Relaxed structures from a DFT study of S on Te's site at the perfect screw dislocation in ZnTe (F-43m)

They can include metastable forms and reference structures, such as a clean host or a free molecule. Learned potentials proposed many of the starting structures, and made any amorphous part.

The defect in the dipole's cell (STe287Zn288), relaxed in r2SCAN:
576
Lattice="22.9788 -21.1906 2.1604 22.2197 21.1906 -2.162 0 0 17.2967" pbc="T T T"
Zn 32.449 11.043 -1.036
Te 14.887 10.092 -0.862
Te 29.935 10.199 -0.811
Zn 14.906 7.442 -0.746
Zn 17.389 10.969 -0.686
Te 17.384 13.614 -0.68
Zn 27.392 14.596 -0.67
Te 19.929 6.58 -0.556
Te 27.441 6.67 -0.592
Te 22.409 10.142 -0.596
Zn 24.9 11.051 -0.629
Te 24.896 13.699 -0.578
Zn 19.872 14.518 -0.565
Zn 22.415 7.495 -0.524
Zn 19.956 3.933 -0.367
Te 19.85 17.163 -0.42
Zn 22.328 18.081 -0.381
Te 24.984 3.103 -0.31
Te 22.232 20.724 -0.101
Zn 25.096 0.468 0.033
Te 22.635 -0.465 0.058
Zn 17.654 0.378 0.063
Te 15.211 -0.554 0.155
Te 30.023 -0.42 0.151
Zn 22.714 -3.109 0.344
Te 6.106 3.154 0.338
Te 27.751 -3.94 0.462
Zn 38.771 3.871 0.475
Zn 15.232 -3.171 0.559
Zn 30.265 -3.088 0.581
Zn 8.556 4.1 0.642
Te 36.287 2.944 0.694
Te 8.594 6.723 0.768
Te 32.822 -7.489 0.879
Zn 12.746 -6.672 0.959
Te 12.743 -4.04 0.966
Zn 33.731 7.491 0.975
Te 11.114 10.147 1.035
Zn 11.126 7.498 1.136
Te 33.717 10.141 1.083
Te 10.224 -7.497 1.242
Zn 35.344 -6.665 1.17
Te 35.338 -4.035 1.17
Te 31.197 6.722 1.338
Zn 13.63 10.986 1.269
Te 13.688 2.949 1.419
Zn 28.67 11.083 1.377
Zn 7.661 -3.085 1.543
Zn 31.153 4.102 1.456
Te 16.16 6.54 1.458
Te 18.65 10.094 1.494
Te 26.172 10.188 1.521
Te 28.671 13.732 1.459
Zn 16.122 14.491 1.471
Zn 37.828 -3.17 1.577
Zn 16.174 3.876 1.646
Te 23.688 6.628 1.647
Zn 18.655 7.443 1.583
Zn 26.173 7.542 1.573
Zn 21.142 11.002 1.563
Te 21.136 13.651 1.595
Zn 23.625 14.56 1.601
Te 5.148 -3.941 1.661
Te 21.24 3.058 1.83
Te 28.707 3.153 1.77
Zn 23.713 3.984 1.828
Te 23.597 17.209 1.756
Te 37.804 -0.554 1.984
Te 7.418 -0.415 1.969
Zn 40.248 0.375 2.067
Zn 2.469 0.469 2.07
Te 18.916 -0.51 2.248
Te 26.328 -0.428 2.247
Zn 13.82 0.317 2.214
Zn 21.371 0.422 2.188
Zn 28.761 0.54 2.248
Te 21.612 -18.134 2.446
Zn 24.084 -17.206 2.441
Zn 9.681 0.694 2.448
Te 23.981 -3.982 2.533
Zn 18.971 -3.152 2.539
Zn 4.838 4.04 2.514
Te 24.061 -14.561 2.628
Zn 26.466 -3.074 2.581
Te 40.08 3.003 2.572
Zn 19.034 -13.75 2.701
Zn 26.545 -13.644 2.695
Zn 21.522 -10.19 2.722
Te 21.518 -7.541 2.695
Zn 24.006 -6.631 2.685
Te 16.495 -4.064 2.712
Te 16.542 -14.658 2.826
Te 19.031 -11.099 2.794
Te 26.547 -10.999 2.755
Te 29.046 -7.45 2.82
Zn 16.506 -6.702 2.822
Te 31.57 -3.922 2.82
Te 9.866 3.255 2.836
Zn 29.042 -10.097 2.891
Zn 14.013 -10.21 3.017
Zn 31.559 -6.579 2.994
Te 34.239 -0.501 3.04
Zn 35.042 3.929 2.965
Te 14.006 -7.568 3.085
Te 34.994 6.581 3.084
Zn 11.502 -3.09 3.16
Zn 34.096 -3.092 3.302
Zn 32.451 11.05 3.289
Te 36.6 -7.562 3.369
Te 11.644 -0.499 3.436
Te 12.392 6.585 3.356
Zn 8.963 -6.581 3.452
Zn 12.44 3.931 3.468
Zn 29.92 7.587 3.524
Te 14.886 10.096 3.468
Te 29.931 10.222 3.52
Te 8.972 -3.923 3.63
Te 32.465 3.258 3.587
Zn 14.905 7.445 3.581
Zn 17.389 10.97 3.639
Te 17.382 13.616 3.645
Te 39.086 -4.061 3.75
Te 27.436 6.68 3.737
Te 22.413 10.14 3.727
Zn 24.905 11.048 3.694
Te 24.899 13.697 3.745
Zn 27.395 14.592 3.653
Te 19.932 6.579 3.768
Zn 22.42 7.492 3.799
Zn 19.871 14.52 3.76
Zn 41.562 -3.151 3.915
Zn 3.864 -3.075 3.866
Te 17.483 3.005 3.871
Zn 27.436 4.043 3.916
Te 19.846 17.165 3.906
Zn 22.324 18.082 3.944
Zn 32.269 0.704 3.993
Te 24.975 3.106 4.019
Zn 19.96 3.931 3.958
Te 41.5 -0.51 4.208
Te 3.723 -0.428 4.197
Zn 36.417 0.317 4.249
Zn 6.16 0.539 4.189
Te 22.224 20.725 4.231
Zn 43.956 0.422 4.255
Te 22.617 -0.467 4.387
Zn 17.659 0.378 4.387
Zn 25.069 0.472 4.369
Te 15.213 -0.552 4.479
Te 30.012 -0.413 4.469
Te 25.352 -18.085 4.58
Zn 20.334 -17.259 4.646
Te 20.234 -4.027 4.715
Zn 22.712 -3.11 4.671
Te 6.105 3.155 4.664
Te 20.309 -14.611 4.838
Zn 22.795 -13.696 4.803
Te 27.747 -3.938 4.785
Zn 38.776 3.875 4.796
Te 27.812 -14.511 4.859
Te 22.79 -11.049 4.879
Zn 25.28 -10.139 4.908
Te 25.276 -7.49 4.863
Zn 20.255 -6.673 4.855
Zn 15.234 -3.17 4.883
Zn 30.258 -3.082 4.904
Zn 15.289 -13.753 5.027
Zn 17.772 -10.222 4.973
Te 17.767 -7.578 4.973
Zn 27.77 -6.591 4.952
Te 36.29 2.95 5.016
Zn 8.555 4.103 4.967
Zn 30.298 -13.607 5.066
Te 15.272 -11.104 5.147
Te 30.307 -10.969 5.078
Te 8.594 6.726 5.093
Te 32.821 -7.488 5.203
Zn 32.826 -10.137 5.314
Zn 12.748 -6.668 5.283
Te 12.744 -4.037 5.29
Zn 33.73 7.498 5.302
Te 33.717 10.147 5.409
Te 11.114 10.153 5.361
Zn 35.343 -6.663 5.498
Te 35.334 -4.032 5.5
Zn 11.126 7.502 5.461
Te 10.226 -7.491 5.567
Zn 13.627 11 5.598
Te 13.689 2.948 5.743
Te 31.195 6.732 5.662
Zn 28.669 11.088 5.714
Zn 31.148 4.114 5.77
Te 16.163 6.537 5.78
Te 18.652 10.093 5.816
Te 26.172 10.191 5.849
Te 28.671 13.736 5.788
Zn 16.12 14.492 5.797
Zn 37.823 -3.166 5.905
Zn 7.663 -3.086 5.866
Zn 18.657 7.442 5.905
Zn 26.172 7.545 5.905
Zn 21.144 11.001 5.885
Te 21.139 13.65 5.916
Zn 23.628 14.558 5.923
Te 5.15 -3.944 5.984
Zn 16.175 3.874 5.969
Te 23.688 6.63 5.975
Te 28.704 3.161 6.092
Te 23.6 17.207 6.077
Te 21.241 3.058 6.159
Zn 23.713 3.986 6.161
Te 37.793 -0.549 6.319
Te 7.42 -0.415 6.292
Zn 40.24 0.376 6.396
Zn 2.463 0.47 6.399
Zn 13.821 0.317 6.538
Zn 21.371 0.424 6.524
Te 18.916 -0.509 6.577
Te 26.319 -0.427 6.57
Zn 28.747 0.548 6.563
Te 21.615 -18.132 6.772
Zn 24.086 -17.204 6.766
Zn 9.682 0.694 6.77
Zn 4.837 4.042 6.84
Te 23.982 -3.981 6.859
Zn 18.971 -3.151 6.865
Zn 26.467 -3.072 6.907
Te 40.08 3.005 6.895
Te 24.064 -14.56 6.953
Zn 19.037 -13.747 7.024
Zn 26.547 -13.643 7.02
Zn 21.524 -10.188 7.047
Te 21.52 -7.539 7.02
Zn 24.008 -6.63 7.011
Te 16.495 -4.063 7.038
Te 16.544 -14.654 7.149
Te 19.033 -11.097 7.118
Te 26.548 -10.997 7.079
Te 29.046 -7.448 7.144
Zn 16.507 -6.701 7.147
Te 31.565 -3.918 7.142
Zn 29.043 -10.094 7.215
Te 9.867 3.255 7.159
Zn 14.014 -10.207 7.343
Zn 31.558 -6.574 7.316
Zn 35.047 3.929 7.283
Te 14.007 -7.565 7.41
Te 34.224 -0.502 7.427
Te 34.995 6.581 7.407
Zn 11.503 -3.09 7.485
Zn 34.091 -3.095 7.633
Zn 32.45 11.047 7.617
Te 36.593 -7.545 7.707
Te 12.392 6.584 7.679
Zn 8.964 -6.58 7.778
Te 11.644 -0.498 7.76
Zn 12.441 3.931 7.791
Te 14.889 10.092 7.787
Te 32.467 3.269 7.892
Zn 14.907 7.442 7.902
Zn 29.929 7.571 7.864
Te 29.933 10.211 7.852
Te 8.973 -3.922 7.955
Zn 17.391 10.97 7.961
Zn 24.902 11.051 8.021
Te 17.386 13.614 7.966
Zn 27.394 14.596 7.98
Te 39.084 -4.06 8.074
Te 19.931 6.58 8.092
Te 27.439 6.678 8.067
Zn 22.417 7.494 8.125
Te 22.411 10.142 8.052
Te 24.898 13.699 8.07
Zn 19.875 14.518 8.081
Zn 3.866 -3.076 8.188
Zn 41.559 -3.147 8.242
Te 17.482 3.004 8.196
Te 19.851 17.163 8.225
Zn 32.227 0.725 8.273
Te 24.982 3.106 8.349
Zn 19.957 3.932 8.283
Zn 27.445 4.04 8.25
Zn 22.328 18.08 8.265
Te 41.475 -0.508 8.548
Te 3.727 -0.429 8.518
Zn 6.163 0.539 8.511
Te 22.232 20.723 8.547
Zn 36.415 0.33 8.581
Zn 43.936 0.421 8.586
Te 22.631 -0.464 8.718
Zn 17.656 0.378 8.713
Zn 25.089 0.472 8.71
Te 15.212 -0.553 8.804
Te 29.996 -0.412 8.778
Te 25.352 -18.084 8.906
Zn 20.335 -17.257 8.97
Te 20.236 -4.025 9.04
Zn 22.714 -3.107 8.997
Te 6.106 3.155 8.987
Zn 22.797 -13.694 9.127
Te 27.754 -3.934 9.111
Zn 38.777 3.877 9.119
Te 20.311 -14.61 9.162
Te 27.813 -14.509 9.184
Te 22.793 -11.047 9.204
Zn 25.283 -10.135 9.233
Te 25.281 -7.487 9.188
Zn 20.257 -6.671 9.18
Zn 15.233 -3.17 9.209
Zn 30.268 -3.076 9.236
Zn 17.773 -10.222 9.298
Te 17.768 -7.577 9.298
Zn 27.776 -6.585 9.279
Te 36.291 2.955 9.338
Zn 8.556 4.103 9.29
Zn 15.289 -13.752 9.351
Zn 30.299 -13.602 9.391
Te 30.309 -10.963 9.403
Te 8.594 6.726 9.417
Te 15.272 -11.103 9.471
Te 32.823 -7.477 9.527
Zn 32.827 -10.129 9.639
Zn 12.747 -6.669 9.609
Te 12.743 -4.038 9.616
Zn 33.731 7.487 9.63
Te 33.717 10.137 9.734
Te 11.115 10.151 9.683
Zn 35.333 -6.63 9.837
Te 35.32 -3.99 9.849
Zn 11.127 7.501 9.784
Te 10.225 -7.494 9.893
Zn 13.63 10.99 9.915
Te 31.206 6.694 9.998
Zn 28.667 11.088 10.037
Te 13.688 2.948 10.067
Zn 31.177 4.064 10.115
Te 16.162 6.537 10.104
Te 18.651 10.093 10.14
Te 28.669 13.736 10.113
Zn 16.126 14.493 10.117
Zn 37.821 -3.169 10.226
Zn 7.663 -3.085 10.191
Zn 18.656 7.443 10.23
Zn 26.17 7.546 10.23
Te 26.17 10.191 10.174
Zn 21.143 11.002 10.21
Te 21.138 13.65 10.241
Zn 23.627 14.559 10.248
Te 5.15 -3.941 10.309
Zn 16.174 3.874 10.293
Te 23.685 6.631 10.299
Te 28.718 3.15 10.424
Te 23.6 17.208 10.402
Te 21.24 3.059 10.482
Zn 23.711 3.987 10.485
Te 7.42 -0.415 10.615
Te 37.735 -0.56 10.662
Zn 40.19 0.371 10.738
Zn 2.469 0.47 10.718
Zn 21.37 0.424 10.847
Te 18.915 -0.51 10.901
Te 26.359 -0.422 10.91
Zn 13.819 0.317 10.863
Zn 28.805 0.538 10.921
Te 21.61 -18.132 11.098
Zn 24.083 -17.204 11.092
Zn 9.682 0.695 11.094
Te 23.987 -3.978 11.183
Zn 18.971 -3.151 11.19
Zn 26.473 -3.068 11.232
Te 40.068 3.001 11.223
Zn 4.838 4.042 11.163
Te 24.064 -14.558 11.278
Zn 19.037 -13.747 11.348
Zn 26.549 -13.637 11.345
Te 21.522 -7.538 11.344
Zn 24.01 -6.627 11.334
Te 19.033 -11.097 11.442
Te 26.556 -10.989 11.404
Zn 21.524 -10.187 11.37
Te 16.495 -4.065 11.362
Te 16.545 -14.654 11.473
Zn 29.052 -10.078 11.54
Te 29.067 -7.427 11.467
Zn 16.506 -6.703 11.472
Te 31.613 -3.865 11.466
Te 9.867 3.255 11.482
Zn 31.583 -6.534 11.64
Zn 35.042 3.914 11.617
Zn 14.013 -10.213 11.668
Te 14.006 -7.57 11.735
Te 34.996 6.564 11.733
Zn 11.502 -3.091 11.81
Zn 32.45 11.044 11.94
Te 36.603 -7.557 12.015
Zn 34.132 -2.914 11.968
S 34.314 -0.605 11.955
Te 12.392 6.584 12.003
Zn 8.963 -6.581 12.103
Te 11.643 -0.499 12.085
Zn 12.44 3.931 12.115
Te 14.889 10.091 12.11
Te 32.511 3.115 12.205
Zn 14.906 7.441 12.226
Zn 29.928 7.568 12.177
Te 29.933 10.208 12.172
Te 8.972 -3.923 12.279
Zn 17.39 10.969 12.285
Zn 24.9 11.051 12.345
Te 17.385 13.614 12.291
Zn 27.393 14.596 12.304
Te 39.089 -4.061 12.395
Te 19.929 6.58 12.417
Te 27.438 6.676 12.388
Zn 22.415 7.495 12.449
Te 22.409 10.142 12.377
Te 24.896 13.699 12.395
Zn 19.874 14.518 12.406
Zn 3.866 -3.075 12.513
Te 17.481 3.004 12.52
Te 19.851 17.163 12.55
Zn 41.564 -3.153 12.561
Zn 32.524 0.522 12.619
Zn 19.956 3.933 12.607
Zn 27.446 4.037 12.57
Zn 22.328 18.081 12.589
Te 24.981 3.106 12.669
Te 41.495 -0.512 12.85
Te 3.727 -0.428 12.841
Zn 6.164 0.539 12.835
Zn 36.285 0.213 12.893
Zn 43.952 0.422 12.899
Te 22.232 20.724 12.869
Te 22.63 -0.465 13.038
Zn 17.655 0.378 13.037
Zn 25.086 0.471 13.025
Te 15.211 -0.554 13.128
Te 30.145 -0.407 13.1
Te 25.352 -18.085 13.229
Zn 20.327 -17.263 13.297
Zn 22.714 -3.108 13.32
Te 6.106 3.155 13.311
Te 20.236 -4.027 13.364
Te 27.76 -3.934 13.432
Zn 38.746 3.84 13.447
Te 20.305 -14.615 13.487
Te 27.813 -14.509 13.508
Zn 22.792 -13.697 13.452
Te 22.791 -11.049 13.528
Te 25.283 -7.487 13.51
Zn 20.256 -6.673 13.504
Zn 15.232 -3.171 13.533
Zn 30.267 -3.074 13.548
Zn 17.77 -10.226 13.622
Zn 25.282 -10.136 13.556
Te 17.767 -7.58 13.622
Zn 27.779 -6.587 13.599
Zn 8.556 4.102 13.614
Zn 15.288 -13.762 13.678
Zn 30.299 -13.602 13.713
Te 30.31 -10.963 13.726
Te 36.262 2.887 13.662
Te 8.594 6.725 13.74
Te 15.271 -11.112 13.797
Te 32.825 -7.478 13.849
Zn 12.746 -6.671 13.932
Te 12.743 -4.04 13.94
Zn 33.73 7.482 13.949
Zn 32.827 -10.13 13.959
Te 11.114 10.151 14.005
Zn 35.342 -6.647 14.135
Te 35.342 -4.014 14.131
Zn 11.126 7.501 14.107
Te 33.716 10.133 14.056
Te 10.224 -7.496 14.217
Zn 13.629 10.992 14.238
Te 31.21 6.67 14.293
Te 13.688 2.947 14.391
Zn 31.195 4.034 14.386
Te 16.161 6.537 14.429
Zn 28.667 11.086 14.357
Te 28.669 13.734 14.436
Zn 16.123 14.488 14.443
Zn 7.662 -3.085 14.515
Te 18.65 10.094 14.465
Te 26.17 10.19 14.497
Zn 21.141 11.002 14.535
Te 5.149 -3.942 14.634
Zn 37.831 -3.174 14.558
Zn 16.173 3.874 14.618
Te 23.685 6.631 14.622
Zn 18.655 7.443 14.554
Zn 26.169 7.544 14.551
Te 21.136 13.651 14.566
Zn 23.625 14.56 14.573
Te 28.726 3.141 14.733
Te 23.598 17.209 14.727
Te 21.239 3.059 14.805
Zn 23.71 3.987 14.805
Te 37.787 -0.557 14.94
Te 7.42 -0.415 14.94
Zn 40.234 0.372 15.034
Zn 2.469 0.469 15.042
Te 18.914 -0.509 15.224
Te 26.37 -0.426 15.209
Zn 13.819 0.316 15.187
Zn 21.369 0.424 15.167
Zn 28.823 0.527 15.195
Te 21.611 -18.134 15.42
Zn 24.083 -17.206 15.415
Zn 9.682 0.694 15.418
Te 23.988 -3.98 15.505
Zn 18.97 -3.151 15.513
Te 40.072 2.998 15.546
Zn 4.838 4.04 15.487
Te 24.061 -14.561 15.601
Zn 26.474 -3.072 15.552
Zn 19.024 -13.761 15.673
Zn 26.545 -13.644 15.668
Te 26.548 -10.998 15.727
Zn 21.519 -10.193 15.694
Te 21.52 -7.543 15.667
Zn 24.009 -6.63 15.657
Te 16.495 -4.065 15.686
Te 16.532 -14.68 15.8
Te 19.028 -11.107 15.766
Te 29.049 -7.449 15.792
Zn 16.505 -6.704 15.795
Te 31.573 -3.921 15.789
Te 9.867 3.255 15.807
Zn 29.043 -10.096 15.864
Zn 35.043 3.91 15.929
Zn 14.011 -10.215 15.991
Zn 31.561 -6.576 15.966
Te 34.236 -0.5 16.004
Te 14.005 -7.572 16.058
Zn 11.501 -3.091 16.133
Te 34.994 6.567 16.056
Te 36.599 -7.556 16.334
Zn 34.102 -3.093 16.269
Te 12.392 6.584 16.327
Zn 8.962 -6.582 16.426
Te 11.643 -0.5 16.409
Zn 12.44 3.931 16.439
Zn 29.934 7.555 16.481
Te 8.971 -3.923 16.603
Te 32.469 3.25 16.566
Te 39.094 -4.066 16.723
Zn 3.865 -3.075 16.837
Te 17.48 3.005 16.844
Zn 41.567 -3.152 16.887
Zn 27.451 4.031 16.882
Zn 32.278 0.7 16.985
Te 41.498 -0.511 17.172
Te 3.726 -0.428 17.166
Zn 36.426 0.311 17.21
Zn 43.954 0.421 17.223
Zn 6.164 0.538 17.159
Te 25.352 -18.086 17.552
Zn 20.327 -17.262 17.618
Te 20.236 -4.027 17.686
Te 20.305 -14.615 17.81
Te 27.812 -14.512 17.832
Zn 22.791 -13.698 17.775
Te 25.276 -7.491 17.835
Zn 20.256 -6.674 17.826
Te 22.788 -11.051 17.852
Zn 17.77 -10.226 17.945
Zn 25.278 -10.14 17.88
Te 17.767 -7.58 17.945
Zn 27.771 -6.592 17.925
Zn 15.285 -13.76 17.999
Zn 30.298 -13.607 18.038
Te 15.271 -11.11 18.119
Te 30.307 -10.969 18.051
Zn 32.826 -10.138 18.286
